Task: estimate the SCAN+rVV10 result for Fe2NiPt [#123].
Answer: average volume per atom 12.2 Å³ per atom

Task: estimate the MS2 result for YScInN3 [Imm2] (+0.75% uniaxial strain along [001]).
Answer: average volume per atom 12.9 Å³ per atom

Q: What does LDA give for Cu2FeGa [#123]?
A: The heat of formation is -0.07 eV per atom.

Task: estimate the HSE06 result for Al3AsN2 [#119] (biaxial ε∥ = +1.5%, (001) plane).
Answer: theoretical bandgap 0.59 eV

Task: estimate the PBEsol+DMFT result for Mo3Ge [P63/mmc].
Answer: maximum long-time d-shell magnetic moment in the paramagnetic phase 0.070 μ_B, max. instantaneous d moment 1.730 μ_B and quasiparticle mass enhancement 1/Z 1.117

Q: What does LDA give for Au3Se4Ta [#46] (remark: doubtful: it includes the strain energy of another functional's geometry)?
A: The energy relative to the P-43m ordering is 99.34 meV per atom.

Q: What does HSE12 give for Cd5FeY [#123] (biaxially strained by +1.6% in the (110) plane, cell otherwise fixed) (remark: not the ground state)?
A: The theoretical bandgap is 0.00 eV.

Q: What does MACE-MPA-0 (machine-learned potential) give for InSn3 [#122] (remark: without LO-TO splitting)?
A: The highest-frequency Γ mode without LO–TO splitting is 125 cm⁻¹.